TiMo3Co8 (P-4m2) by DFT (PBEsol) → density of states within about 0.4 eV of the Fermi level 1.591 states/eV per atom, spin polarisation near the Fermi level -11.02 %, largest spin moment on one atom 0.500 μB
ordered Cu$_2$Sb$_{0.25}$As$_{0.75}$ (Amm2), -0.5% biaxial strain in the (010) plane by DFT (PBE) → density of states within about 0.4 eV of the Fermi level 0.329 states/eV per atom, energy relative to the unstrained cell 0.390 meV/atom, mean in-plane stress, positive in tension -0.819 GPa
AgSi4 (Fmmm) by DFT (PBEsol) → density of states within about 0.4 eV of the Fermi level 0.331 states/eV per atom, highest zone-centre vibration of the computed cell 451.2 cm⁻¹
Au$_3$Ag$_4$In$_5$ (Cm), -0.75% biaxial strain in the (010) plane by DFT (r2SCAN) → density of states within about 0.4 eV of the Fermi level 0.277 states/eV per atom, mean in-plane stress, positive in tension -1.130 GPa
ZrW$_3$Si$_4$ (Cmc2$_1$) by PBEsol+SOC → density of states within about 0.4 eV of the Fermi level 0.600 states/eV per atom
MoWAl2N4 (P3m1) by r²SCAN+rVV10 → density of states within about 0.4 eV of the Fermi level 0.570 states/eV per atom
Fe3NiB2 (Cmcm), -1% biaxial strain in the (001) plane by DFT (PBEsol) → density of states within about 0.4 eV of the Fermi level 0.835 states/eV per atom, spin polarisation near the Fermi level -19.26 %, largest spin moment on one atom 1.769 μB, energy relative to the unstrained cell 2.873 meV/atom, mean in-plane stress, positive in tension -5.136 GPa
WMoSi2C4 (P3m1), P3m1 order with 10% unlike pairs by WC → density of states within about 0.4 eV of the Fermi level 0.373 states/eV per atom
Sb$_2$I$_2$F$_{11}$ (C2) by r²SCAN+D3(BJ) → density of states within about 0.4 eV of the Fermi level 0.146 states/eV per atom
PtCu$_3$Al$_8$ (C222) by DFT-LDA → density of states within about 0.4 eV of the Fermi level 0.370 states/eV per atom
TiNbSi$_4$ (Pmma) by DFT (r2SCAN) → density of states within about 0.4 eV of the Fermi level 0.330 states/eV per atom
Y$_3$ReB$_7$ (Cmcm) by WC (remark: doubtful) → density of states within about 0.4 eV of the Fermi level 0.275 states/eV per atom
MgAgN (Pnma), +1.6% uniaxial strain along [100] by DFT (PBE) → density of states within about 0.4 eV of the Fermi level 0.169 states/eV per atom
PbGe$_5$ (C2/m), -1.5% uniaxial strain along [100] by DFT (PBE) → density of states within about 0.4 eV of the Fermi level 0.218 states/eV per atom, uniaxial stress, positive in tension -1.147 GPa
WMo5N6 (C2/m) by DFT (PBE) → density of states within about 0.4 eV of the Fermi level 0.483 states/eV per atom
MoSn$_3$S$_8$ (R$\bar{3}$m), +2.4% biaxial strain in the (0001) plane by r²SCAN+rVV10 → density of states within about 0.4 eV of the Fermi level 0.451 states/eV per atom
Rh5PtB6 (R32), +1% biaxial strain in the (0001) plane by DFT-LDA → density of states within about 0.4 eV of the Fermi level 0.239 states/eV per atom
Ge$_5$SnSiC$_5$ (Pm), +0.5% uniaxial strain along [010] by DFT (PBEsol) → density of states within about 0.4 eV of the Fermi level 0.137 states/eV per atom, energy relative to the unstrained cell 0.238 meV/atom, uniaxial stress, positive in tension 1.241 GPa
TaNb5As2P4 (Imm2), -0.5% uniaxial strain along [001] by SCAN → density of states within about 0.4 eV of the Fermi level 0.227 states/eV per atom
ordered Cd$_{1.5}$Mg$_{0.5}$CuO$_3$ (P31m) by DFT-LDA → density of states within about 0.4 eV of the Fermi level 0.572 states/eV per atom, spin polarisation near the Fermi level -38.42 %, largest spin moment on one atom 0.520 μB
Hf$_3$CN$_2$ (P6$_3$22), +0.8% biaxial strain in the (0001) plane by DFT (PBEsol) → density of states within about 0.4 eV of the Fermi level 0.280 states/eV per atom, energy relative to the unstrained cell 2.932 meV/atom, mean in-plane stress, positive in tension 5.059 GPa
Co4GeSi3 (P21) by optB88-vdW → density of states within about 0.4 eV of the Fermi level 0.779 states/eV per atom
CuCd$_3$Zn$_2$O$_6$ (P3m1) by DFT (PBE) → density of states within about 0.4 eV of the Fermi level 0.248 states/eV per atom, spin polarisation near the Fermi level -41.51 %, largest spin moment on one atom 0.483 μB
HfSn$_3$Se$_8$ (P$\bar{4}$m2), at 4 GPa by DFT (PBE) (remark: doubtful: the average over energy may be far from the value at the Fermi level itself, and can even change the other way) → density of states within about 0.4 eV of the Fermi level 0.232 states/eV per atom